formula	space group	system	theory	remark	result
the reaction CH2NH* → CH2N* + H* on Al/Rh-terminated RhAl(110)	-	-	rev-vdW-DF2	not checked against measurements	reaction energy relative to isolated adsorbed species, without coadsorbate interactions -0.37 eV
gas-phase dissociative electron attachment e⁻ + AlMeCl2 → AlCl2 + CH3⁻	-	-	CCSD(T)//ωB97X-D3(BJ)	not checked against measurements	thermochemical threshold at 0 K 3.53 eV
gaseous Ni(N(CH3)2)Cp	-	-	ωB97M-V//ωB97X-D3(BJ)	the singlet is spin-contaminated, so the true gap may be twice this	S–T gap (E$_{singlet}$ − E$_{triplet}$) 39.5 kJ mol⁻¹
Cl-covered Si(001)-2×1	-	reaction SiCl2(g) + Cl* → SiCl3* (insertion in a surface bond) at a surface Si atom, cell cross-section 2.36 nm² parallel to the surface	transition-state theory on HSE06-D3(BJ)//r²SCAN+rVV10	not checked against measurements	lg(k/s⁻¹), adsorbed state → TS, at 800 °C 9.9; lg(k/s⁻¹), adsorbed state → TS, at 1000 °C 10.1
the aqueous cleavage of the Si-O bond of Si(NHSiH3)2(OH)-OSiH3 (a cluster model of silicon oxynitride) by HF2⁻	-	3 further explicit waters, etchant at 1 mol/L, associative path	ωB97M-V/SMD//B3LYP-D4	this method missed its lab check	free energy of the pre-reaction complex with respect to the isolated reactants at 25 °C 19.9 kJ mol⁻¹; G$_{rel}$ of the 1st TS (forming Si–F bond, 25 °C, zero at separated reactants) 41.5 kJ mol⁻¹; Gibbs energy of the addition intermediate at 25 °C measured from the isolated reactants 27.6 kJ mol⁻¹; Gibbs free energy of TS2 (Si–O bond cleavage with H transfer) relative to the separated reactants at 25 °C 45.6 kJ mol⁻¹; ΔG(separated reactants → product complex) at 25 °C 3.0 kJ mol⁻¹
clean (001) surface of monoclinic WO$_{3}$	-	ordered monolayer of the amine C18H39N (R-NH2 → RNH2*, R = octadecyl), Γ = 1.84 molecules nm⁻², 1/cell	r²SCAN+rVV10 on rev-vdW-DF2 geometries	this kind of calculation missed its lab check; such changes were mostly too negative	work function shift relative to the uncoated surface, from the vacuum potential step in the absence of band bending -1.29 eV
hydroxylated monoclinic HfO$_{2}$(001) surface (7.6 bridging OH/nm²)	-	Sn atom (in C6H18N3Sn; bonded to 3 N, and to 3 O of the surface) of the adsorbed product of the step O-H* + Sn(NMe2)4 → O-Sn(NMe2)3* + HNMe2, at a coverage of 0.95/nm²	PBEsol ΔSCF on r²SCAN+rVV10 geometries	not checked against measurements; the product may have lower forms	core-level Sn 3d5/2 binding-energy shift (relative to Sn bonded to 4 N in gaseous Sn(NMe2)4) -0.47 eV
amorphous Nb2O5	-	one H2 molecule, at one cell's bottleneck, in a ring of 6 Nb and 6 O atoms, centred 2.01 Å from the nearest atom of the undisturbed glass, closest contact H to O 2.27 Å	transition-state theory on r²SCAN+rVV10	not checked against measurements; a learned potential made the glass; bonds of the glass change; uncertain by an order of magnitude or more; a real film may be far more permeable	decimal logarithm of the permeability P (mol m⁻¹ s⁻¹ Pa⁻¹) of that simulation cell in the dilute-gas limit at 25 °C -17.2; decimal logarithm of the permeability P (mol m⁻¹ s⁻¹ Pa⁻¹) of that simulation cell in the dilute-gas limit at 200 °C -15.6; decimal logarithm of the permeability P (mol m⁻¹ s⁻¹ Pa⁻¹) of that simulation cell in the dilute-gas limit at 400 °C -14.7
one Sc atom on free-standing pristine monolayer GaS	-	where it lands, in a periodic sheet of 64 atoms	HSE06+rVV10 on r²SCAN+rVV10 geometries	-	E$_{HOMO}$ − E$_{vac}$ (atom side) -3.58 eV; LUMO energy relative to the vacuum level on the atom's side -3.31 eV
H$_{2}$O on F-precovered Ir(111) (13.6 F/nm²)	-	1.03 nm² of surface per periodic cell	rev-vdW-DF2	-	d(O_ads–Ir_surf), shortest 2.08 angstrom; internal O-H bond length of the adsorbate 1.00 angstrom
a 2-atom Au cluster on Mo(110)	-	lowest form found, unreacted with the surface	r²SCAN+rVV10	this method missed its lab check	cluster binding energy per atom vs. separated adatoms on the surface (positive = bound) 0.03 eV; detachment energy of one atom to an isolated adatom 0.07 eV; excess energy per atom relative to the bulk metal -0.36 eV; E$_{b}$/n relative to isolated gas-phase atoms (positive = bound) 4.17 eV
gas-phase dissociative ionization e⁻ + SiH3(dmae) → SiH2(dmae) + H⁺ + 2 e⁻	-	dmae: 2-dimethylaminoethoxo	B2GP-PLYP-D3(BJ)//ωB97X-D3(BJ)	not checked against measurements	thermochemical threshold at 0 K 17.33 eV
CH3N(C)CH2CH2N(CH2)CH3 adsorbed on Al/Co-terminated CoAl(110)	-	-	RPBE//rev-vdW-DF2	the same calculation in rev-vdW-DF2 missed its lab check	reaction energy to form it from the gases CH$_{4}$, NH$_{3}$ and H$_{2}$ 7.85 eV
a single Cu adatom on two layers of pseudomorphic Ir on Ru(0001)	-	-	r²SCAN+rVV10	the program warned about an electronic state; the added element's arrangement is assumed	nearest-neighbour distance to Ir at the saddle point for the most facile hop 2.41 angstrom; perpendicular height at the transition state for the most favourable hop, referenced to the clean surface's highest atom 1.95 angstrom; Bader charge at the transition state of the lowest-barrier hop 0.32 e; size of the adatom's Hirshfeld spin moment at the activated state of the easiest hop 0.00 μ_B
Al8Mo3	C2/m	off-center Cl on Mo's site, the 4i Mo site, cell with β = 101°	DFT-PBEsol	not checked against measurements; may not be converged with the cell's size	ΔE$_{f}$ relative to the most stable Cl site (Al-rich limit set by E$_{f}$ = 0 for a native defect) 0.00 eV; ΔE$_{f}$ relative to the most stable Cl site (Mo-rich limit set by E$_{f}$ = 0 for a native defect) 1.04 eV; formation energy relative to the most stable Cl site, at the midpoint of the chemical potential range 0.00 eV
isolated system of one neutral chlorine atom and one neutral palladium atom	-	ΔE = E$_{pair}$ − ΣE_atom, lowest electronic state identified	scalar-relativistic Hartree-Fock	not checked against measurements	E$_{int}$ at R = 0.6 Å 818.9 eV; E$_{int}$ at R = 0.7 Å 496.7 eV; E$_{int}$ at R = 0.8 Å 296.1 eV; E$_{int}$ at R = 0.9 Å 176.6 eV; E$_{int}$ at R = 1 Å 108.1 eV; E$_{int}$ at R = 1.1 Å 68.06 eV
indium gallium oxide (amorphous, 3 In per 1 Ga)	-	Ga atom (neighbours O at 1.86, 1.89 and 1.89 Å; H at 1.53 Å; nearest metal In at 3.00 Å; 1.53 Å from the defect) at an O vacancy holding two H (charge 0; as two H on metals; the missing O was bonded to 1 In and 2 Ga; nearest metals Ga at 1.8 Å, In at 2.2 Å, Ga at 2.5 Å, Ga at 2.9 Å and Ga at 3.5 Å)	DFT-r2SCAN	such values missed their lab check; a learned potential made the glass	gallium-71 quadrupolar coupling C_Q -33.3 MHz; asymmetry parameter of the nuclear quadrupole interaction 0.25
zinc blende Al$_{0.83}$Sc$_{0.17}$N doped with 16.7% Lu on the cation sites	-	cell and ions relaxed to zero stress, single Al$_{32}$Sc$_{8}$Lu$_{8}$N$_{48}$ SQS cell	DFT-PBEsol	not checked against measurements	unit-cell edge length a 4.571 angstrom
[RuF2(OH)2(H2O)2] in water	-	octahedral, triplet	ωB97M-V/SMD//B3LYP-D4 with 12 explicit outer waters	-	total IAO charge on the outer water molecules 0.14 e
SrTiO$_{3}$ (perovskite, 8 f.u. cell, 1 Y in place of Sr, 1 Al in place of Ti)	-	P1, one SQS, σ$_{ij}$ = 0, pseudocubic frame with a ≤ b ≤ c	DFT (LDA)	not checked against measurements	unit-cell edge length a 3.821 angstrom; unit-cell dimension b 3.831 angstrom; cell parameter along the c axis 3.836 angstrom; V per formula unit 56.16 Å^3; average bond angle at the anions bridging octahedra 165.2 °; maximum absolute deviation of the lattice angles α, β, γ from 90° 0.1 °
As-site-doped InAs (F-43m) with 2.8×10²⁰ Se atoms per cm³ (1.56% of that sublattice)	-	periodic dopant array, charge state q = 0, cell fixed to the undoped r2SCAN+rVV10 lattice, no SOC	LAK on r²SCAN geometries	not checked against measurements	number of conduction electrons per impurity atom 1
4H-silicon carbide	P6$_{3}$mc	Be$_{\mathrm{C}}$, defects of charge -2 on quasi-cubic C sites of the 4H lattice, mean over crystal directions, ignoring scattering by free carriers	HSE06 (partly with r²SCAN force constants) + T-matrix and Boltzmann transport	the same calculation in r2SCAN missed its lab check on dopants that give free carriers; the defect's scattering is probably a little low; the change in the bonds probably reaches beyond the atoms calculated	phonon thermal conductivity at room temperature and a defect density of 1 × 10¹⁷ cm⁻³ 471 W/m·K; lattice component of the thermal conductivity at room temperature with 1 × 10¹⁸ defects per cm³ 466 W/m·K; κ$_{L}$ at room temperature with 1 × 10¹⁹ defects/cm³ 429 W/m·K; lattice thermal conductivity at room temperature for a defect concentration of 1 × 10²⁰ cm⁻³ 290 W/m·K; κ$_{lat}$(300 K) at a defect concentration of 1×10²¹ cm⁻³ 131 W/m·K
(101)-oriented α-cristobalite SiO$_{2}$ with 4.9 single surface silanol groups per square nanometer	-	etch step (*O)3SiF + MeOH(g) → (*O)2SiF(OCH3) + *OH (MeOH breaking the Si-O back bond), computational cell spanning 1.63 nm² in the surface plane	transition-state theory on HSE06-D3(BJ)//r²SCAN+rVV10 with a CCSD(T) cluster correction	r2SCAN+rVV10 missed its lab check on barriers; a higher saddle may lie on the way	log10 of the forward rate per vacant site (s⁻¹) from the gas at a reactant partial pressure of 1 Torr and 250 °C -8.3; log10 of the forward rate per vacant site (s⁻¹) from the gas at a reactant partial pressure of 1 Torr and 600 °C -4.2; log₁₀[k(25 °C)/s⁻¹] for reaction from the adsorbed complex -15.6; log₁₀[k(250 °C)/s⁻¹] for reaction from the adsorbed complex -3.7; log₁₀[k(600 °C)/s⁻¹] for reaction from the adsorbed complex 2.6
gaseous Nb(NtBu)(OH)2	-	name: (tert-butylimido)dihydroxoniobium	ωB97M-V//ωB97X-D3(BJ)	-	weight of Nb-centered 4d orbitals in the relaxed anion's excess-electron orbital 57 %; weight of Nb-centered 5s orbitals in the relaxed anion's excess-electron orbital 39 %; rms radius of the added electron's orbital at the anion equilibrium geometry 1.9 angstrom